Calculated properties

## trigonal HfPtS3Te in P3m1, +4.5% uniaxial strain along [0001]
TPSS results
median energy of optical transitions: 2.814 eV

## cubic MgHfPb2O6 (magnesium hafnium lead oxide) in F-43m
HSE06+BSE results
median energy of optical transitions: 5.893 eV

## cubic silver tetracyanoborate (AgBC4N4) in P-43m, +1.6% biaxial strain in the (001) plane, other dimensions held
r²SCAN+rVV10 results
median energy of optical transitions: 8.253 eV

## orthorhombic calcium zirconium oxide in Pnma, +0.8% uniaxial strain along [010]
r²SCAN results
median energy of optical transitions: 8.717 eV
strain energy: 0.573 meV atom⁻¹
stress along the uniaxial loading direction (positive for tension): 1.992 GPa

## monoclinic Sn2Pt2S3Se5 in Pm, on the lattice of Ti2Pt2S3Se5
r²SCAN+rVV10 results
median energy of optical transitions: 3.337 eV

## SnTiBr6 in Fm-3m
HSE06+BSE results
median energy of optical transitions: 2.911 eV

## orthorhombic silicon diselenide (SiSe2) in Ibam, at 6 GPa
HSE06+BSE results
median energy of optical transitions: 5.928 eV

## hexagonal HgSnSeTe in P63mc, at 4.5 GPa
LAK results
remark: doubtful: so small a gap may close between the k-points
median energy of optical transitions: 3.260 eV

## beta-magnesium diphosphate in C2/m
mTASK results
median energy of optical transitions: 17.08 eV

## hexagonal strontium nickelate in P63/mmc, at 3 GPa
G0W0+BSE results
remark: doubtful: the differences between the cells may be largely numerical noise or rounding
median energy of optical transitions: 6.292 eV

## trigonal MgCd3SeTe3 in P3m1, -3.6% biaxial strain in the (0001) plane
r²SCAN results
median energy of optical transitions: 5.084 eV
strain energy: 21.03 meV atom⁻¹
mean in-plane stress (negative in compression): -2.798 GPa

## rhombohedral copper aluminum sulfide (CuAlS2) in R3m
r²SCAN results
median energy of optical transitions: 6.334 eV

## tetragonal CsAgCdS2 (cesium silver cadmium sulfide) in I-4m2
G0W0+BSE results
median energy of optical transitions: 6.173 eV

## monoclinic In3Al2Sb3As2 in Cm
r²SCAN results
median energy of optical transitions: 3.654 eV

## monoclinic BaCaAl2O5 (barium calcium aluminum oxide) in Cm, on the lattice of SrCaAl2O5
r²SCAN results
median energy of optical transitions: 10.76 eV

## 4H-zinc(II) sulfide, -0.5% biaxial strain in the (11-20) plane
GGA-PBEsol results
median energy of optical transitions: 6.179 eV
strain energy: 0.507 meV atom⁻¹
mean in-plane stress (negative in compression): -0.692 GPa

## zinc-blende magnesium selenide in F-43m, -3% biaxial strain in the (001) plane
mTASK results
median energy of optical transitions: 9.363 eV

## monoclinic PbSnMgTe3 (lead tin magnesium telluride) in C2
r²SCAN results
median energy of optical transitions: 2.459 eV

## ZnGeP2 in Pmn21
r²SCAN+rVV10 results
median energy of optical transitions: 3.913 eV

## monoclinic Al3BNP3 in Cm, +1% biaxial strain in the (010) plane
mBEEF results
median energy of optical transitions: 5.495 eV

## rhombohedral Ag3GeF7 in R3m, on the lattice of Ag3TiF7
BEEF-vdW results
median energy of optical transitions: 8.962 eV

## thortveitite-type Sc2Ge2O7 in C2/m, at 3 GPa
BEEF-vdW results
median energy of optical transitions: 8.266 eV

## trigonal CsInBiH (cesium indium bismuth hydride) in P3m1, -1% biaxial strain in the (0001) plane
r²SCAN results
median energy of optical transitions: 2.674 eV
strain energy: 1.322 meV atom⁻¹
mean in-plane stress (negative in compression): -0.572 GPa

## tetragonal Au2GaAsSe4 in I-4, on the lattice of Ag2GaAsSe4
GGA-PBEsol results
median energy of optical transitions: 1.854 eV

## β-tin(II) sulfide, -0.8% uniaxial strain along [010]
rev-vdW-DF2 results
median energy of optical transitions: 2.449 eV
strain energy: 0.317 meV atom⁻¹
stress along the uniaxial loading direction (positive for tension): -0.458 GPa

## monoclinic copper germanium sulfide
HSE12s results
median energy of optical transitions: 5.068 eV

## Ti2Cl3Br3 in Amm2, +3% biaxial strain in the (010) plane, other dimensions held
r²SCAN+D3(BJ) results
median energy of optical transitions: 4.347 eV
strain energy: 7.172 meV atom⁻¹
mean in-plane stress (negative in compression): 1.619 GPa

## PtTl2F6 in P-3m1, -3% uniaxial strain along [1-100]
GGA-PBEsol results
median energy of optical transitions: 6.838 eV
strain energy: 1.779 meV atom⁻¹
stress along the uniaxial loading direction (positive for tension): -0.983 GPa

## monoclinic Ag4Hf2Se5S in Pm
GGA-PBEsol results
median energy of optical transitions: 3.409 eV

## Cu2CdSiTe4 in Fmm2
r²SCAN results
median energy of optical transitions: 3.662 eV

## hexagonal lead(II) telluride (PbTe) in P63/mmc, -1% uniaxial strain along [0001]
TASK results
median energy of optical transitions: 3.384 eV

## cubic ScB3N4 in P-43m, P-42m order
r²SCAN results
median energy of optical transitions: 8.886 eV